First-principles data

formula, symmetry, functional, remark, formation energy [eV/atom]
Zr2NbCN2, P-3m1, r2SCAN meta-GGA, -, -1.4
ordered ZnSnSi₀.₅Ge₀.₅O₅, No. 5, DFT (PBEsol), -, -1.9
TiSnS2Se2, Imm2, optB88-vdW, doubtful: it includes the strain energy of another functional's geometry, -0.8
Sb3Te2Se2, C2/m, revTPSS, doubtful: it includes the strain energy of another functional's geometry, -0.1